DFT results

BiBr6Dy [C2]
functional: r2SCAN+rVV10
electric field gradient Vzz at Bi: -0.31 ×10²¹ V/m²
quadrupole asymmetry parameter for bismuth: 0.71
Bi quadrupolar coupling magnitude: 3.13 MHz
highest nuclear quadrupole resonance frequency of bismuth: 0.499 MHz